Within ωB97X-D3(BJ), the TS of the protolysis MoO(CH3O)2Cl2(g) + CH3OH(g) → MoO(CH3O)3Cl(g) + HCl(g) (singlet path) is found to have a distance between the H and Cl atoms of the bond being made of 1.45 Å and a Mayer bond order between the bond-forming H and Cl atoms of 0.66.

the reactant complex of the gas-phase protolysis InCl3 + H2O2 → In(OOH)Cl2 + HCl (singlet) was studied in ωB97X-D3(BJ), where its H-Cl bond distance (bond that forms during the reaction) equals 2.28 Å and its H-Cl Mayer bond order (bond formed by the reaction) equals 0.09.

Within ωB97X-D3(BJ), the TS of the protolysis WO2Cl2(g) + HBr(g) → WO2BrCl(g) + HCl(g) (singlet path) is found to have a distance between the H and Cl atoms of the bond being made of 1.63 Å and a Mayer bond order between the bond-forming H and Cl atoms of 0.37.

Within ωB97X-D3(BJ), an intermediate in the gas-phase reaction IrCl(CO)3 + SiHCl3 → Ir(SiCl3)(CO)3 + HCl (singlet, whose only reacting bonds are the old Ir-Cl and the new Ir-Si) is found to have a H-Cl bond distance (bond that forms during the reaction) of 2.92 Å and a H-Cl Mayer bond order (bond formed by the reaction) of 0.00.

the TS of the protolysis W(NH2)3Cl3(g) + NH3(g) → W(NH2)4Cl2(g) + HCl(g) (singlet path, step 2 of 2) was studied in ωB97X-D3(BJ), where its H-Cl bond distance (bond that forms during the reaction) equals 1.29 Å and its H-Cl Mayer bond order (bond formed by the reaction) equals 0.93.

Within ωB97X-V, the reactant complex of the gas-phase protolysis ReCl5 + CH3OH → Re(CH3O)Cl4 + HCl (triplet) is found to have a H-Cl bond distance (bond that forms during the reaction) of 2.58 Å and a H-Cl Mayer bond order (bond formed by the reaction) of 0.03.

the TS of the protolysis Ta(CH3O)2Cl3(g) + CH3OH(g) → Ta(CH3O)3Cl2(g) + HCl(g) (singlet path) was studied in ωB97X-D3(BJ), where its distance between the H and Cl atoms of the bond being made equals 1.37 Å and its Mayer bond order between the bond-forming H and Cl atoms equals 0.76.

the reactant complex of the gas-phase protolysis Ti(CH3)Cl3 + CH3CH(CH3)OH → Ti(CH3CH(CH3)O)(CH3)Cl2 + HCl (singlet) was studied in ωB97X-D3(BJ), where its H-Cl bond distance (bond that forms during the reaction) equals 2.49 Å and its H-Cl Mayer bond order (bond formed by the reaction) equals 0.04.